Calculated properties

At the rev-vdW-DF2 level, bond cleavage in CH3OH* to yield CH2OH* and H* on Ir(211) with an acetylacetonate adlayer of 1.6 ligands nm⁻² (1.82 nm² cell, acac: acetylacetonate) (remark: this method missed its lab check on clean surfaces' barriers; the layer has a lower arrangement that the search missed; the layer rearranges into a higher form than its reference, and a lower one may exist; the search may have missed a lower arrangement of the layer) shows an activation barrier relative to the adsorbed reactant of 0.66 eV and a reverse activation barrier from the separately adsorbed products of 1.20 eV. At the r²SCAN+rVV10//rev-vdW-DF2 level, the CH2N* → CH2* + N* step on a η2-CuAl(001) slab with Al/Cu termination, Miller indices referred to axes b < c < a (remark: the same calculation in rev-vdW-DF2 missed its lab check; a structure isn't fully relaxed) shows an activation barrier relative to the adsorbed reactant of 1.73 eV.